Compound, Case, Method, Remark, "Lower bound on log10 of the ratio of uptake rates, Mo(110) to SiO2, at 150 °C", "Lower bound on log10 of the ratio of uptake rates, Mo(110) to SiO2, at 250 °C", "Lower bound on log10 of the ratio of uptake rates, Mo(110) to SiO2, at 350 °C", Upper limit of log10(R_Mo(110)/R_SiO2) for uptake at 150 °C, Upper limit of log10(R_Mo(110)/R_SiO2) for uptake at 250 °C, Upper limit of log10(R_Mo(110)/R_SiO2) for uptake at 350 °C
clean Mo(110) surface versus an a-SiO2 surface with 4.1 OH groups per nm², "initial uptake of tris(tert-butoxy)(hydroxy)silane with no inhibitor, under 10 Pa of precursor", transition-state theory on r2SCAN+rVV10 (no better than guessing on published processes), "this method missed its lab check on sticking probabilities; first steps on ideal surfaces, not a film's selectivity; one patch of a glass that a learned potential made; the limits are for a further step that takes 1 s or no time; the slab has a lower form; this approach missed its lab check on selectivity", 0.0, 4.7, 5.1, 4.1, 6.1, 6.9